Compound & Space group & Case & Functional & Remark & Result \\
\hline
monoclinic Al3P2As & Cm & using the Ga3P2As cell parameters & PBEsol & - & hole effective mass (harmonic mean over directions) 0.413 m_e \\
cubic germanium tetrabromide (GeBr4) & P-43m & +4.5% (001) biaxial strain & LDA & doubtful & hole effective mass (harmonic mean over directions) 2.129 m_e \\
trigonal GaInB2N4 & P3m1 & - & r²SCAN+rVV10 & - & hole effective mass (harmonic mean over directions) 0.590 m_e \\
CdI2-type magnesium iodide & - & - & r²SCAN+D3(BJ) & - & hole effective mass (harmonic mean over directions) 0.760 m_e \\
orthorhombic zirconium silicate (ZrSiO4) & Cmmm & 3 GPa & PBEsol & - & hole effective mass (harmonic mean over directions) 1.680 m_e \\
monoclinic Hf2ThO6 & C2/m & - & PBEsol & doubtful: two programs disagree under PBEsol & hole effective mass (harmonic mean over directions) 1.493 m_e \\
trigonal Zn3CaS3Se & P3m1 & - & PBEsol & - & hole effective mass (harmonic mean over directions) 0.466 m_e \\
cubic Li4OS & P-43m & - & r²SCAN & - & hole effective mass (harmonic mean over directions) 1.671 m_e \\
NaLaHfZrO6 & F-43m & - & LAK & doubtful & hole effective mass (harmonic mean over directions) 1.483 m_e \\
cubic AgRbCsAsCl6 & F-43m & - & TPSS & - & hole effective mass (harmonic mean over directions) 0.419 m_e \\
monoclinic Al5GaInAs7 & Cm & +2% uniaxial deformation along [010] & vdW-DF-C09 & - & hole effective mass (harmonic mean over directions) 0.172 m_e \\
tetragonal W2CaBaO8 & I-4 & using the BaSrW2O8 cell parameters & PBEsol & doubtful & hole effective mass (harmonic mean over directions) 2.598 m_e \\
orthorhombic niobium pentoxide (Nb2O5) & Pbam & 10 GPa & GLLB-SC & - & hole effective mass (harmonic mean over directions) 1.824 m_e \\
MoSTe & - & atomically thin sheet, -1% uniaxial strain along the shortest lattice vector & PBEsol & - & hole effective mass (harmonic mean over directions) 7.779 m_e; strain energy per atom 1.150 meV per atom; uniaxial stress as force per unit width (positive for tension) -1.127 N/m \\
monoclinic Pb2Se2VO8Cl & P21 & - & LDA & - & hole effective mass (harmonic mean over directions) 2.476 m_e \\
ScAlN2 & Cm & +3% uniaxial strain along [001] & PW91 & doubtful & hole effective mass (harmonic mean over directions) 2.629 m_e \\